DFT results

With r²SCAN-D4/SMD//B3LYP-D4, we obtain for the aqueous cleavage of the Zr-N bond of Zr(OH)3-NH2 (a cluster model of the oxidised surface of a nitride of Zr) by F⁻ (3 further explicit waters, etchant at 1 mol/L, a path on which the metal first binds the new group) (remark: this method missed its lab check; includes the metal's uptake of water; the metal may hold too few waters) a ΔG_TS1 relative to the sum of the isolated reactants (Zr–F bond making, T = 25 °C) of -54.5 kJ mol⁻¹.
Calculations on the Si–C bond-breaking reaction of SiF₃-C(SiH₃)₃ (a cluster modeling SiC or SiCO) with HF₂⁻ in water (microsolvated by 3 extra waters, 1 mol/L etchant, associative route) with PBE0-D3(BJ)/SMD//B3LYP-D4 (remark: this method missed its lab check; no saddle was found, so a constrained structure stands in for it) yield a ΔG_TS1 relative to the sum of the isolated reactants (Si–F bond making, T = 25 °C) of 41.0 kJ mol⁻¹ and a Gibbs energy of the third transition state relative to the separated reactants (Si-C breaks, 25 °C) of 85.3 kJ/mol.
With PBE0-D3(BJ)/SMD//B3LYP-D4, we obtain for Ge-Ge cleavage by HF₂⁻(aq) in SiGe modeled as the Ge(SiH₃)₂(OH)-GeH₃ cluster (explicit solvation by 3 extra waters, 1 molar etchant, direct channel, not via an adduct) (remark: this method missed its lab check; the vibrations don't confirm a saddle) a G(TS1) − G(separated reactants) for Ge-F formation and Ge-Ge cleavage at 25 °C of 131.3 kJ mol⁻¹.
With ωB97M-V/SMD//B3LYP-D4, we obtain for aqueous-phase hydrolytic Si–Br bond scission facilitated by H₃PO₄ in the Si(SiH₃)₃–Br cluster representing a halogen-etched Si surface (microsolvated by 3 extra waters, 1 mol/L etchant, associative route) (remark: this method missed its lab check; no saddle was found, so a constrained structure stands in for it) a ΔG_TS1 relative to the sum of the isolated reactants (Si–O bond making, T = 25 °C) of 33.4 kJ mol⁻¹.
Calculations on the aqueous cleavage of the Ge-Ge bond of Ge(OGeH3)2(GeH3)-GeH3 (a cluster model of germanium under its native oxide) by water (microsolvated by 3 additional waters, in pure water, associative channel) with r²SCAN-D4/SMD//B3LYP-D4 (remark: this method missed its lab check; in ωB97M-V/SMD it lies below a neighboring minimum, so is no barrier from that side) yield a G(TS1) − ΣG(isolated reactants) at 25 °C (Ge–O bond formation and 2 H transfers) of 81.1 kJ mol⁻¹ and a Gibbs energy ΔG of transition state 3 (hydrogen transfer step) with respect to infinitely separated reactants at 25 °C of 101.4 kJ mol⁻¹.
Calculations on aqueous H₂O₂/HF oxidation of the Si-H bond, with Si(OSiH₃)₂(SiH₃)-H as a cluster model of the native oxide of silicon (3 extra waters included explicitly, relative to the preassociated etchant at 1 M, multistep oxidation path) with PBE0-D3(BJ)/SMD//B3LYP-D4 (remark: this method missed its lab check; in ωB97M-V/SMD it lies below a neighboring minimum, so is no barrier from that side) yield a free energy of TS1 (Si–O formation with H transfer) relative to the isolated reactants at 25 °C of 64.9 kJ mol⁻¹.
With LC-ωPBE-D3(BJ)/SMD//B3LYP-D4, we obtain for aqueous F⁻-induced Si–Si bond cleavage in SiH₃–SiH₃, a cluster model for silicon (1 explicit waters beyond the reactants, c(etchant) = 1 mol/L, associative) (remark: this method missed its lab check; in ωB97M-V/SMD it lies below a neighboring minimum, so is no barrier from that side; with so few waters the separated reactants lie too high, so the etchant seems too reactive) a ΔG_TS1 relative to the sum of the isolated reactants (Si–F bond making, T = 25 °C) of 26.8 kJ mol⁻¹.
With ωB97M-V/C-PCM//B3LYP-D4, we obtain for Ge–N bond cleavage in GeF₃-NHGe(OH)₃ (a cluster model of the oxidized germanium nitride surface) by F⁻ in aqueous solution (microsolvated by 3 extra waters, 1 mol/L etchant, associative route) (remark: this method missed its lab check) a ΔG_TS1 relative to the sum of the isolated reactants (Ge–F bond making, T = 25 °C) of 13.0 kJ mol⁻¹, a ΔG for forming the first intermediate, an adduct, from the separate reactants at 25 °C of -64.4 kJ mol⁻¹, a Gibbs energy at 25 °C of the second transition state, where the germanium–oxygen bond forms, referenced to infinitely separated reactants of -53.0 kJ mol⁻¹, a G_rel of intermediate 2 (adduct, 25 °C, reference: reactants at infinite separation) of -63.1 kJ mol⁻¹, a Gibbs free energy of TS3 (3 H transfers) relative to the separated reactants at 25 °C of -34.5 kJ mol⁻¹ and a ΔG(separated reactants → adduct IM3) at 25 °C of -110.3 kJ mol⁻¹.
With PBE0-D3(BJ)/SMD//B3LYP-D4, we obtain for the aqueous SiF₃-N(CH₃)₂ + F⁻ reaction (Si–N cleavage, SiCN cluster model) (microsolvated by 3 extra waters, 1 mol/L etchant, associative route) (remark: this method missed its lab check; in ωB97M-V/SMD it lies below a neighboring minimum, so is no barrier from that side) a ΔG_TS1 relative to the sum of the isolated reactants (Si–F bond making, T = 25 °C) of 42.1 kJ mol⁻¹, a Gibbs energy at 25 °C of the second transition state, where the silicon–oxygen bond forms, referenced to infinitely separated reactants of 20.5 kJ mol⁻¹ and a Gibbs free energy of TS3 (3 H transfers) relative to the separated reactants at 25 °C of 17.2 kJ mol⁻¹.
Calculations on HF-mediated In–As bond scission in the InAs model cluster In(OH)₂(H₂O)-AsH₂ in water (4 additional explicit H₂O, etchant at 1 mol L⁻¹, path starting with binding of the new group at the metal center) with LC-ωPBE-D3(BJ)/SMD//B3LYP-D4 (remark: this method missed its lab check; no saddle was found, so a constrained structure stands in for it; includes the metal's uptake of water; the metal may hold too few waters) yield a ΔG_TS1 relative to the sum of the isolated reactants (In–F bond making, T = 25 °C) of 15.4 kJ mol⁻¹.
Calculations on the aqueous cleavage of the Ge-O bond of Ge(GeH3)3-OH (a cluster model of germanium) by OH⁻ (microsolvated by 3 extra waters, 1 mol/L etchant, associative route) with LC-ωPBE-D3(BJ)/SMD//B3LYP-D4 (remark: this method missed its lab check; no saddle was found, so a constrained structure stands in for it) yield a ΔG_TS1 relative to the sum of the isolated reactants (Ge–O bond making, T = 25 °C) of 40.4 kJ mol⁻¹.
Calculations on NH₂O⁻-induced Si–Si cleavage of SiHF₂-SiH₃ in water (cluster model for Si) (microsolvated by 3 extra waters, 1 mol/L etchant, associative route) with PBE0-D3(BJ)/SMD//B3LYP-D4 (remark: this method missed its lab check; no saddle was found, so a constrained structure stands in for it) yield a ΔG_TS1 relative to the sum of the isolated reactants (Si–O bond making, T = 25 °C) of 26.5 kJ mol⁻¹.
Calculations on the aqueous cleavage of the Ga-N bond of Ga(OH)2(H2O)-NHGa(OH)2(H2O) (a cluster model of GaN) by NH2OH (by its O) (3 further explicit waters, etchant at 1 mol/L, a path on which the metal first binds the new group) with LC-ωPBE-D3(BJ)/SMD//B3LYP-D4 (remark: this method missed its lab check; includes the metal's uptake of water; the metal may hold too few waters; forms with a further bridge, which can be much lower, were left out) yield a ΔG_TS1 relative to the sum of the isolated reactants (Ga–O bond making, T = 25 °C) of 23.4 kJ mol⁻¹.
Calculations on the aqueous cleavage of the Si-N bond of SiF3-NHSiH3 (a cluster model of silicon nitride) by HF2⁻ (6 further explicit waters, etchant at 1 mol/L, associative path) with ωB97M-V/C-PCM//B3LYP-D4 (remark: this method missed its lab check; in ωB97M-V/SMD it lies below a neighboring minimum, so is no barrier from that side; the vibrations don't confirm a saddle) yield a ΔG_TS1 relative to the sum of the isolated reactants (Si–O bond making, T = 25 °C) of 41.9 kJ mol⁻¹.